Computed values

PET-MAD-S 1.6 (machine-learned potential) run on In2Ag6Ca3Sr (R3m) finished: softest optical mode frequency at q = 0 (negative if unstable) = 48.79 cm⁻¹
HSE06 run on SbTe5 (P2/m) finished: softest optical mode frequency at q = 0 (negative if unstable) = -60.32 cm⁻¹
HSE06 run on CuScS2 (P-42_1m) finished: softest optical mode frequency at q = 0 (negative if unstable) = 78.70 cm⁻¹
MACE-MPA-0+D3(BJ) (machine-learned potential) run on AuCuCs2O4 (Amm2) (remark: doubtful: it relaxed to a cell whose proportions differ from the given one's by over 8%) finished: softest optical mode frequency at q = 0 (negative if unstable) = 46.68 cm⁻¹